DFT results

compound, space group, case, functional, remark, surface energy [J/m2], expt.
rock-salt InAs, Fm-3m, "(110) surface, 16.0 Å film", r²SCAN, -, 0.60, "InAs (F-43m): surface energy = 0.43 J/m² (single crystal, (110) face, indentation)"
Au4GeBi2(110) surface, "P2_1/m, no. 11", 9.0 Å thin film, HSE06, doubtful: it includes the strain energy of another functional's geometry, 0.29, -